Simulation summary

crystal  symmetry  system  theory  remark  result
Ca4Pt2Pd  No. 166  (0001) surface, 7.9 Å thin film  MS1  -  near-Fermi-level density of states (DOS, window half-width ≈ 0.2 eV) 0.359 states/eV per atom
La4YIn5  No. 123  -  rev-vdW-DF2  -  near-Fermi-level density of states (DOS, window half-width ≈ 0.2 eV) 0.555 states/eV per atom
BaSrCuGe  No. 160  (11-20) surface, 10.8 Å thin film  DFT (LDA)  -  near-Fermi-level density of states (DOS, window half-width ≈ 0.2 eV) 0.708 states/eV per atom
Eu2O2S  No. 164  (11-20) surface, 3.8 Å thin film  PBEsol+SOC  -  near-Fermi-level density of states (DOS, window half-width ≈ 0.2 eV) 1.603 states/eV per atom; maximum local spin moment 6.080 Bohr magnetons; maximum absolute local orbital moment 1.004 Bohr magnetons
W2IrRh  -  (110) film, about 8 Å thick  DFT (PBEsol)  -  near-Fermi-level density of states (DOS, window half-width ≈ 0.2 eV) 0.967 states/eV per atom
Sc6As2S  No. 12  -  DFT (PBEsol)  -  near-Fermi-level density of states (DOS, window half-width ≈ 0.2 eV) 1.014 states/eV per atom; G_VRH 52.35 GPa; Hill Young's modulus E_H 130.5 GPa; Poisson's ratio (Hill) 0.246; longitudinal wave velocity of the polycrystalline aggregate 6.056 km s⁻¹; transverse wave speed c_T in a polycrystalline solid 3.514 km s⁻¹
W3MoC4  No. 44  (100) surface, 4.3 Å thin film  DFT (PBEsol)  -  near-Fermi-level density of states (DOS, window half-width ≈ 0.2 eV) 0.710 states/eV per atom
MoAl  No. 227  (001) surface, 9.3 Å thin film  r²SCAN+SOC  doubtful  near-Fermi-level density of states (DOS, window half-width ≈ 0.2 eV) 0.450 states/eV per atom
LiUN2  No. 141  (001) surface, 11.0 Å thin film  DFT (LDA)  -  near-Fermi-level density of states (DOS, window half-width ≈ 0.2 eV) 1.193 states/eV per atom; spin polarization P close to the Fermi level 90.93 %; maximum local spin moment 0.860 Bohr magnetons
Ti2Sn  No. 63  (001) surface, 4.4 Å thin film  r²SCAN+D3(BJ)  -  near-Fermi-level density of states (DOS, window half-width ≈ 0.2 eV) 1.380 states/eV per atom
ZrTa2  No. 194  (10-10) surface, 9.6 Å thin film  r²SCAN+D3(BJ)  -  near-Fermi-level density of states (DOS, window half-width ≈ 0.2 eV) 1.254 states/eV per atom
NbCo3  -  (0001)-oriented film, ~14 Å thick, outermost Co replaced by Rh  DFT (r2SCAN)  -  near-Fermi-level density of states (DOS, window half-width ≈ 0.2 eV) 1.057 states/eV per atom
NbCuSe2  No. 186  (11-20) surface, 3.5 Å thin film  DFT (r2SCAN)  -  near-Fermi-level density of states (DOS, window half-width ≈ 0.2 eV) 0.854 states/eV per atom
Co2Cu5  Immm  (100) surface, 3.7 Å film  MS0  -  near-Fermi-level density of states (DOS, window half-width ≈ 0.2 eV) 0.464 states/eV per atom; maximum local spin moment 1.997 Bohr magnetons
Zr3Au2In  No. 123  (101) surface, 12.0 Å thin film  DFT (r2SCAN)  -  near-Fermi-level density of states (DOS, window half-width ≈ 0.2 eV) 0.961 states/eV per atom
CaCu4Zn2  No. 139  (101) surface, 3.9 Å thin film  DFT (PBEsol)  doubtful: the k-mesh, or the interpolation on it, may be too coarse  near-Fermi-level density of states (DOS, window half-width ≈ 0.2 eV) 0.351 states/eV per atom
TaWSi4  P4/mmm  (110) surface, 9.1 Å film  r²SCAN+SOC  -  near-Fermi-level density of states (DOS, window half-width ≈ 0.2 eV) 0.555 states/eV per atom
VPd5  No. 65  (010) surface, 5.7 Å thin film  DFT (r2SCAN)  -  near-Fermi-level density of states (DOS, window half-width ≈ 0.2 eV) 0.950 states/eV per atom; spin polarization P close to the Fermi level 30.02 %; maximum local spin moment 1.545 Bohr magnetons
NbRhNi  No. 38  (100) surface, 5.8 Å thin film  DFT (r2SCAN)  -  near-Fermi-level density of states (DOS, window half-width ≈ 0.2 eV) 0.645 states/eV per atom
TiV2Mo  -  (110)-oriented film, approximately 9 Å thick  rev-vdW-DF2  -  near-Fermi-level density of states (DOS, window half-width ≈ 0.2 eV) 1.607 states/eV per atom
Zr4TiC5  No. 139  (110) surface, 4.6 Å thin film  DFT (r2SCAN)  -  near-Fermi-level density of states (DOS, window half-width ≈ 0.2 eV) 0.093 states/eV per atom
Fe2PtNi  No. 119  (100) surface, 5.5 Å thin film  vdW-DF2  -  near-Fermi-level density of states (DOS, window half-width ≈ 0.2 eV) 1.036 states/eV per atom; spin polarization P close to the Fermi level -66.94 %; maximum local spin moment 3.015 Bohr magnetons
La3NTeSe  No. 11  (010) surface, 4.2 Å thin film  r²SCAN+SOC  -  near-Fermi-level density of states (DOS, window half-width ≈ 0.2 eV) 0.799 states/eV per atom
ruthenium dinitride (RuN2)  No. 58  (001) surface, 6.7 Å thin film  DFT (r2SCAN)  -  near-Fermi-level density of states (DOS, window half-width ≈ 0.2 eV) 0.386 states/eV per atom
TaCoTe2  No. 14  isolated sheet, 2 ML  BEEF-vdW  -  near-Fermi-level density of states (DOS, window half-width ≈ 0.2 eV) 0.563 states/eV per atom
Ti3Ga  No. 221  (111) surface, 9.2 Å thin film  DFT (PBEsol)  -  near-Fermi-level density of states (DOS, window half-width ≈ 0.2 eV) 1.533 states/eV per atom
Ca2In2Bi3  No. 12  (110) surface, 8.7 Å thin film  hybrid DFT (HSE06)  -  near-Fermi-level density of states (DOS, window half-width ≈ 0.2 eV) 0.441 states/eV per atom
AuAgSb  No. 216  (110) surface, 4.5 Å thin film  DFT (PBEsol)  -  near-Fermi-level density of states (DOS, window half-width ≈ 0.2 eV) 0.494 states/eV per atom
HfNbTi2C4  Cm  (010) surface, 7.8 Å film  r²SCAN+D3(BJ)-ATM  -  near-Fermi-level density of states (DOS, window half-width ≈ 0.2 eV) 0.276 states/eV per atom
Sr2MgZn  -  (110)-oriented film, ~8 Å thick, outermost Mg replaced by Tl  hybrid DFT (HSE06)  doubtful  near-Fermi-level density of states (DOS, window half-width ≈ 0.2 eV) 0.771 states/eV per atom
Hf5Fe4Pd  No. 123  (101) surface, 6.0 Å thin film  hybrid DFT (HSE06)  -  near-Fermi-level density of states (DOS, window half-width ≈ 0.2 eV) 0.393 states/eV per atom
In3Ga2Te5  C2/m  (010) surface, 8.5 Å film  DFT (PBEsol)  -  near-Fermi-level density of states (DOS, window half-width ≈ 0.2 eV) 0.337 states/eV per atom